Calculated properties

compound; space group; system; theory; remark; result
diamond cubic Si; -; Se_{Si}-N_{Si} complex, charge 0, spin 1/2, about C3v symmetry, nucleus: Si with 4 Si at 2.36 Å, 5.88 Å from the atom with the most spin, mean of 6 alike; r2SCAN on HSE06 geometries; "the cell is far too small for this state; sensitive to the k-mesh"; N↑ − N↓ in the atom's Voronoi cell 0.007 electrons
monoclinic HfO2; P21/c; Pb on Hf's site, charge -1, spin 1/2, about C1 symmetry, nucleus: Pb with 7 O at 2.16 to 2.46 Å, part of the defect and with the most spin; PBEsol on HSE06 geometries; this charge is never the stable one; N↑ − N↓ in the atom's Voronoi cell 0.294 electrons
4H-SiC; P63mc; O on C's site next to Sc on Si's site, 4H polytype, charge 0, spin 1/2, on the hexagonal site of C and the quasi-cubic site of Si, about C1 symmetry, nucleus: Si with 4 C at 1.87 to 1.89 Å, 2.93 Å from the atom with the most spin; r2SCAN on HSE06 geometries; -; N↑ − N↓ in the atom's Voronoi cell 0.027 electrons
ordered Hf0.5Zr0.5O2; Pc; N_{O}-F_{O} complex, polar orthorhombic phase, Hf and Zr in alternate (001) planes, charge +1, spin 1/2, on the O site with 1 Hf and 2 Zr at a mean 2.11 Å and the O site with 2 Hf and 1 Zr at a mean 2.11 Å, about C1 symmetry, nucleus: Hf with 1 N at 2.11 Å and 6 O at 2.12 to 2.23 Å, 2.11 Å from the atom with the most spin; HSE06; this charge is never the stable one; "N↑ − N↓ in the atom's Voronoi cell -0.003 electrons; s-projected spin magnetization within the atom's PAW sphere -0.001 electrons; spin-up minus spin-down p occupation in the atom's PAW sphere -0.001 electrons; Nd↑ − Nd↓ in the atom's PAW sphere -0.005 electrons"